DFT results

Q: What does AM05 give for ordered MnRuRhSi0.5Ge0.5 (space group P-4m2, tetragonal)?
A: The magnetic moment per atom is 1.00 μB/atom.